| Compound | Symmetry | Case | Method | Remark | Result |
|---|---|---|---|---|---|
| two GaSe-type In$_{2}$SSe layers, Se-In-In-S (from the bottom) on S-In-In-Se (from the bottom), AbbA BaaB stacked | - | stacking sequence read from the bottom up, capital letters denote anions | HSE06 on r2SCAN+rVV10 geometries | not checked against measurements | theoretical band gap 2.0 eV |
| dimerized silicon (100)-(2×1) with one Si–H bond per dimer atom | - | reaction Si-H* + AlMe2Cl → Si-Me* + AlHMeCl (ligand's swap with surface hydrogen), simulation box cross-sectional area: 1.18 nm2 | r2SCAN+rVV10 | - | Si-C distance at the transition state (a bond that the reaction forms) 2.42 Å; Al-H distance at the transition state (a bond that the reaction forms) 1.67 Å; Si-H distance at the transition state (a bond that the reaction breaks) 1.70 Å; Al-C distance at the transition state (a bond that the reaction breaks) 2.04 Å; lower bound on the transition state's imaginary frequency 210 cm-1 |
| amorphous indium zinc oxide with an atomic In:Zn ratio of 5:1 | - | O atom (bonded to 4 In; 3.23 Å from the defect) at an O vacancy (charge +2; the missing O was bonded to 3 In; nearest metals In at 2.3 Å, In at 2.5 Å, In at 3.0 Å, In at 3.6 Å and In at 3.7 Å) | LAK on r2SCAN geometries | such values missed their lab check; a learned potential made the glass; includes a lasting rearrangement of the glass | quadrupole coupling C_Q of ¹⁷O 1.73 MHz |
| single palladium atom supported on bare m-ZrO$_{2}$($\bar{1}$11) | - | - | PBEsol | the same calculation in r2SCAN+rVV10 missed its lab check on barriers | hopping diffusion barrier in the easiest direction 0.596 eV; hopping diffusion barrier in the second easiest direction 0.676 eV |
| amorphous SrTiO3 | - | reaction Ti-O + HF → Ti-F + H-O of one molecule with one Ti-O bond, at one 1.79 Å bond picked for a low transition state, with the attacked Ti bonded to 5 O, and the leaving O to 2 Ti and 1 Sr at angles of 106° and 157° to the bond, in the product | r2SCAN+rVV10 | a learned potential made the glass; other bonds change too; the molecule falls apart with no barrier; the attacked bond doesn't fully break | distance from the attacked Ti to the leaving O 2.01 Å; distance from the attacked Ti to the molecule's F 2.06 Å; distance from the molecule's F to the transferred H 2.31 Å; distance from the leaving O to the transferred H 1.00 Å |
| CoSi$_{2}$ (cobalt disilicide) | Fm$\bar{3}$m | vacancy-mediated migration of Ca, on the Si sublattice, in a pair with one Si vacancy | RPBE on r2SCAN geometries | not checked against measurements; an upper bound; activation energies built on it missed their lab check | migration barrier (in all three dimensions) 3.05 eV |
| α-cristobalite SiO$_{2}$(101) surface with 4.9 single silanol groups/nm² | - | reaction O-Ta(NMe2)3(OH)* + H2O → O-Ta(NMe2)2(OH)2* + HNMe2 (co-reactant's ligand exchange; following O-H* + Ta(NMe2)5 → O-Ta(NMe2)4* + HNMe2 and then O-Ta(NMe2)4* + H2O → O-Ta(NMe2)3(OH)* + HNMe2; the grafted Ta is bonded to one O of the surface), simulation box cross-sectional area: 1.63 nm2 | r2SCAN+rVV10 | - | Ta-O distance at the transition state (a bond that the reaction forms) 2.20 Å; H-O distance at the transition state (a bond that the reaction forms) 1.72 Å; H-N distance at the transition state (a bond that the reaction forms) 1.67 Å; O-H distance at the transition state (a bond that the reaction breaks, shorter of two) 0.99 Å; O-H distance at the transition state (a bond that the reaction breaks, longer of two) 1.04 Å; Ta-N distance at the transition state (a bond that the reaction breaks) 2.11 Å |
| aqueous oxidation of the Si-H bond of Si-H at a corner of a ten-atom cage cut from silicon and capped with H, as on a (111) face (a cluster model of silicon) by H2O2 with HF | - | concerted oxidation pathway, 3 extra explicit waters, 1 mol L⁻¹ pre-associated etchant | ωB97M-V/SMD//B3LYP-D4 | this method missed its lab check; the change with temperature is unreliable | Gibbs energy barrier at 80 °C (largest rise from the reactants or any minimum reached first) 154.8 kJ/mol; log10 of the Eyring rate per bond in s⁻¹ (80 °C, 1 mol/L of preassociated etchant) -10.0 |
| β-Si3N4 | P63/m | Ag on Si's site, charge 0, spin 3/2, about Cs symmetry, nucleus: Si with 4 N at 1.67 to 1.75 Å, 3.61 Å from the atom with the most spin, mean of 2 alike | HSE06 | - | net spin on the atom (in its Voronoi cell) 0.008 electrons; net s spin on the atom (in its PAW sphere) -0.001 electrons; net p spin on the atom (in its PAW sphere) -0.002 electrons; net d spin on the atom (in its PAW sphere) 0.007 electrons |
| hydroxylated ($\bar{1}$11) surface of monoclinic HfO$_{2}$ with 2.3 terminal OH/nm² and 2.3 bridging OH/nm² | - | band of the bend of OH bonded to two Hf (the 2nd highest in wavenumber of 5 such; one mode per cell) at the reacting site after the step O-H* + TiCl4 → O-TiCl3* + HCl, computational cell 1.3 nm² in area | r2SCAN+rVV10 | such values missed their lab check in r2SCAN+rVV10; the product may have lower forms | harmonic wavenumber 1040 cm-1; harmonic wavenumber with D in place of H 759 cm-1 |
| initially bare W(110), then modified (added H: 3.5 per nm²) | - | recoil ejection of WH from the surface, kick along the outward normal to the group WH as a whole with ligands that it shared with its neighbours, which has 10 W-W and 2 H-W bonds to the surface and whose W lies 1.06 Å below the highest atom, 0.85 nm² cell at 0 K, one trajectory after a recoil of 10.88 eV, the departing fragment being the kicked atoms with any ligands that hung on them, less any that have broken away | r2SCAN molecular dynamics | - | greatest force pulling the departing fragment back 4.09 eV/Å; rise of the departing fragment at the greatest force 1.76 Å |
| ZrSi$_{2}$ (zirconium disilicide) | Cmcm | freestanding 1.1-nm-thick (001)-oriented thin film, number of atomic layers N = 6 | PBEsol + non-self-consistent spin-orbit coupling on rescaled r2SCAN geometries | - | density of states at the Fermi level 0.244 states/(eV atom) |
| cubic Y2O3 | Ia-3 | Ca on Y's site next to N on O's site, charge +2, spin 1, on the Y site with 6 O at a mean 2.28 Å, about C1 symmetry | PBEsol on HSE06 geometries | such values missed their lab check; not corrected for spin contamination | zero-field splitting D (spin-spin part only) 30815 MHz; size of the zero-field splitting E (spin-spin part only) 232 MHz |
| extra Sn atom in phosphosilicate glass with one P to eight Si | - | charge +1, Fermi level at the gap centre, ⟨lowest-energy site⟩ averaged over the simulation cells | DD-PBE0 on r2SCAN geometries | not checked against measurements; the glass is a bond-switching model | solution energy (against a free Sn atom) -1.54 eV |
| Al$_{0.5}$Ga$_{0.5}$N(0001) otherwise covered with H | - | reaction NH2* + H* → NH3(g) (recombinative desorption) at two neighbouring top atoms (Ga-NH2 and Ga-H), H on three of every four top atoms, 1.02 nm² cell | r2SCAN+rVV10 | one random arrangement of the alloy; the surface rearranged as it relaxed | zero-point correction to the activation barrier (from the start of the path) -0.10 eV |
| isolated AlCl₂(NiPr₂)⁺ dissociating to AlCl₂ and NiPr₂⁺ in a rearranged form | - | - | ωB97M-V//ωB97X-D3(BJ) | not checked against measurements | dissociation energy at 0 K 0.78 eV |